Simulation summary

tetragonal rutile tin dioxide, Ga replacing Sn, in its lowest form at each charge; HSE06 (remark: not checked against measurements); acceptor ionization energy (0/1-) 0.68 eV; pressure coefficient of ε(0/-1) − EV -5 meV/GPa; d[EC − ε(0/-1)]/dP 60 meV/GPa
aluminum nitride, N monovacancy adjacent to Li replacing Al, in its lowest form at each charge; r²SCAN (remark: not checked against measurements); acceptor ionization energy (0/1-) 1.53 eV; pressure coefficient of ε(0/-1) − EV -22 meV/GPa; d[EC − ε(0/-1)]/dP 64 meV/GPa
monoclinic IGZO [P2/m], Zn on the Ga site, with its cations ordered, net spin 1 μB at charge 0 and 0 μB at charge -1; HSE06; acceptor ionization energy (0/1-) 0.64 eV; (0/1-) CTL below the CBM 2.38 eV
β-gallium(III) oxide [C2/m], oxygen divacancy, on the O site with 3 Ga neighbours at a mean 1.91 Å and the O site with 3 Ga neighbours at a mean 1.87 Å, net spin 1 μB at charge +1 and 0 μB at charge 0, in a metastable form at charge 0; DD-r2SCAN (remark: one charge is never the lowest (negative U)); (1+/0) CTL above the VBM 4.10 eV; donor ionization energy (1+/0) 1.44 eV